Computed values

Formula & Symmetry & Method & Remark & ΔH_mix relative to Pt3TeS5 (Cm) and Pt3TeSe5 (Cm) [meV/atom] \\
\hline
monoclinic Pt3TeSe2S3 & Cm & TM & doubtful: it includes the strain energy of another functional's geometry & -0.785 \\
monoclinic Pt3TeSe3S2 & Cm & vdW-DF-C09 & doubtful: it includes the strain energy of another functional's geometry & 11.55 \\
monoclinic Pt3TeSe4S & Cm & vdW-DF-C09 & doubtful: it includes the strain energy of another functional's geometry & 5.809 \\